Simulation summary

compound & symmetry & case & observed & method & remark & result \\
\hline
CsRb3F2Br2 & I4/mmm & - & - & rSCAN & doubtful: it includes the strain energy of another functional's geometry & formation energy -2.29 eV per atom \\
monoclinic InGa3Al2N6 & Cm, no. 8 & -2% uniaxial deformation along [100] & - & DFT (PBEsol) & - & volume 11.6 Å³ per atom \\
SnO & - & nanosheet, ΔL/L0 = +2.25% along the in-plane direction orthogonal to a shortest lattice vector, other dimensions clamped & - & DFT-LDA & - & ionization energy 5.51 eV \\
RuNi3Ge2Si2 & Pm & - & - & PET-OMat-S (machine-learned potential) & - & formation energy -0.36 eV per atom \\
rhombohedral RuNiSi4 & R-3m, no. 166 & - & - & optB86b-vdW & - & density of states within about 0.2 eV of the Fermi level 0.349 states/eV per atom \\
tetragonal ordered W0.75Mo0.25O3 & P4, no. 75 & -2% uniaxial deformation along [001] & - & DFT (PBE) & - & volume 14.0 Å³ per atom \\
cubic MgCr2O4 & Fd-3m, no. 227 & - & ordered moment = 2.63 μB (for Cr, 4.2 K) & PBE+U & not the ground state & largest spin moment on one atom 2.765 μB \\
monoclinic WGeSi & Cm, no. 8 & - & - & PET-OMat-S (machine-learned potential) & - & bulk modulus 188 GPa \\